Computed values

Within MEAM (force field), MgAl4(001) surface (space group No. 12) (t_film = 18.7 Å) is found to have a surface energy per unit area of 0.80 J/m².